DFT results

Within HSE06, In4Al3Sb7 [R3m] (R3m order with 43% unlike pairs) is found to have a theoretical density of 5.081 g cm⁻³, a mean NN distance of 2.726 Å, a unit cell dimension a of 4.513 Å and a length of lattice vector c of 77.40 Å. Y3Ru2Sn [P4/mmm] was studied in PET-OMat-S (machine-learned potential), where its arithmetic mean of the Voigt and Reuss shear moduli equals 37.66 GPa, its E_Hill equals 98.54 GPa, its elastic stiffness constant C11 equals 159.3 GPa, its elastic stiffness constant C12 equals 56.63 GPa, its elastic stiffness constant C13 equals 60.45 GPa and its elastic stiffness constant C33 equals 108.6 GPa. Within MACE-MPA-0 (machine-learned potential), MnPt2Li [Fm-3m] (remark: not the ground state) is found to have a polycrystalline P-wave velocity of 3.760 km s⁻¹, a transverse elastic wave velocity in the polycrystal of 1.565 km s⁻¹ and a Debye temperature (elastic) of 218.6 K. Within AM05, CaMnSb2 [P4/nmm] ((001) in-plane biaxial strain of +3%, no out-of-plane cell relaxation) is found to have a maximum site-projected spin moment of 4.031 μ_B. Br2CsNa [P4/nmm] was studied in PBEsol+D3(BJ), where its formation energy from the elements equals -2.0 eV atom⁻¹. Within PBEsol, Ti2TaAl3 [Cmmm] is found to have a density of electronic states g(E) within roughly 0.2 eV on either side of the Fermi level of 0.669 states/eV per atom. Ge4HfNi4Zr2 [Immm] (-1% axial strain in the [100] direction) was studied in HSE06, where its volume per atom equals 15 A^3/atom. Within LDA, CoIn4Pd [P4/mmm] is found to have a density of electronic states g(E) within roughly 0.2 eV on either side of the Fermi level of 0.632 states/eV per atom.